{"compound": "methylated amorphous SiO2 (a model of SiOCH), with 2.8 Si-CH3 and 1.4 OH per nm²", "system": "tricarbonyl(1,3-cyclohexadiene)ruthenium adsorbed on a full inhibitor layer of bis(dimethylamino)dimethylsilane (bound by SiMe2(NMe2)2 + H* → SiC4H12N* + C2H7N; 0.7 per nm²), 1.45 nm² cell, gas at 10 Pa", "method": "transition-state theory on r²SCAN+rVV10", "remark": "not checked against measurements; one patch of a glass that a learned potential made; the slab may have a lower form; with estimated vibrations", "log10 θ_mol,eq (fractional, non-reactive) at 250 °C": -8.9}
{"compound": "non-crystalline Al2O3 with 7.2 surface OH groups per square nanometer", "system": "MoCl5 adsorbed on a full inhibitor layer of ethanethiol (bound by EtSH + OH* → C2H5S* + H2O; 4.5 per nm²), less one molecule per cell,, at a gas pressure of 10 Pa, in a 1.11 nm² simulation cell", "method": "transition-state theory on HSE06-D3(BJ)//r²SCAN+rVV10", "remark": "not checked against measurements; one patch of a glass that a learned potential made; the slab has a lower form; with estimated vibrations", "log10 θ_mol,eq (fractional, non-reactive) at 400 °C": -2.9}
{"compound": "bare Mo(110) surface", "system": "MoO2Cl2 adsorbed on a full inhibitor layer of trichloro(propyl)silane (bound by Si(nPr)Cl3 → SiC3H7* + 3 Cl*; 2.0 per nm²), at a gas pressure of 10 Pa, in a 1.54 nm² simulation cell", "method": "transition-state theory on optB88-vdW//r²SCAN+rVV10", "remark": "not checked against measurements; it binds more strongly between the inhibitors; rates may be too high at low temperature; with estimated vibrations", "log10 θ_mol,eq (fractional, non-reactive) at 400 °C": -8.0}
{"compound": "bare W(110) surface", "system": "MoCl5 adsorbed on a full inhibitor layer of 1-hexene (bound by BuCHCH2 → C6H11* + ½ H2; 3.4 per nm²), less one molecule per cell,, at a gas pressure of 10 Pa, in a 1.48 nm² simulation cell", "method": "transition-state theory on r²SCAN+rVV10", "remark": "not checked against measurements; with estimated vibrations", "log10 θ_mol,eq (fractional, non-reactive) at 400 °C": 0.0}
{"compound": "a-Si3N4 with an areal density of 4.3 per nm² for NH2 and 4.3 per nm² for NH", "system": "bis(cyclopentadienyl)ruthenium adsorbed on a full inhibitor layer of acetylacetone (enol) (bound by Hacac + NH2* → C5H7O2* + NH3; 3.4 per nm²), less one molecule per cell,, at a gas pressure of 10 Pa, in a 1.16 nm² simulation cell", "method": "transition-state theory on r²SCAN+rVV10", "remark": "not checked against measurements; one patch of a glass that a learned potential made; the slab has a lower form; with estimated vibrations", "log10 θ_mol,eq (fractional, non-reactive) at 250 °C": -6.1}
{"compound": "bare Ru(0001)", "system": "(tert-butylimido)tris(dimethylamido)tantalum adsorbed on a full inhibitor layer of (dimethylamino)trimethylsilane (bound by SiMe3(NMe2) → SiC5H14N* + ½ H2; 1.9 per nm²), 1.57 nm² cell, gas at 10 Pa", "method": "transition-state theory on rev-vdW-DF2//r²SCAN+rVV10", "remark": "not checked against measurements; with estimated vibrations", "log10 θ_mol,eq (fractional, non-reactive) at 250 °C": -15.2}
{"compound": "bare Cu(111)", "system": "(cyclopentadienyl)tris(dimethylamido)hafnium adsorbed on a full inhibitor layer of butyl(dimethylamino)dimethylsilane (bound by SiMe2(nBu)(NMe2) → SiC8H20N* + ½ H2; 1.3 per nm²), less one molecule per cell,, 1.48 nm² cell, gas at 10 Pa", "method": "transition-state theory on optB88-vdW//r²SCAN+rVV10", "remark": "not checked against measurements; with estimated vibrations", "log10 θ_mol,eq (fractional, non-reactive) at 250 °C": -2.6}
{"compound": "hydroxylated (-111) surface of monoclinic ZrO2, with 4.5 bridging OH groups per nm²", "system": "MoO2Cl2 adsorbed on a full inhibitor layer of trimethoxy(propyl)silane (bound by Si(nPr)(OMe)3 + H* → SiC5H13O2* + CH4O; 2.3 per nm²), at a gas pressure of 10 Pa, in a 1.33 nm² simulation cell", "method": "transition-state theory on ωB97M-V//r²SCAN+rVV10", "remark": "not checked against measurements; with estimated vibrations", "log10 θ_mol,eq (fractional, non-reactive) at 400 °C": -10.2}
{"compound": "clean TiN(100)", "system": "MoO2Cl2 adsorbed on a full inhibitor layer of thiophene (bound by thiophene → C4H3S* + ½ H2; 3.9 per nm²), less one molecule per cell,, at a gas pressure of 10 Pa, in a 1.78 nm² simulation cell", "method": "transition-state theory on optB88-vdW//r²SCAN+rVV10", "remark": "not checked against measurements; its electronic state is in doubt; with estimated vibrations", "log10 θ_mol,eq (fractional, non-reactive) at 400 °C": 0.0}